First-principles data

isolated slab of 6 cation layers cleaved from bulk Fm-3m fluorite CeO2 parallel to (100), O adatoms bound as peroxide, 1 per 29 Å² on each surface / r2SCAN+rVV10 (remark: not checked against measurements) / surface stress along the cell's 5.43 Å edge (positive if tensile) 1.04 N/m / surface stress perpendicular to the cell's 5.43 Å edge (positive if tensile) 1.04 N/m / magnitude of the shear surface stress along the cell's 5.43 Å edge 3.31 N/m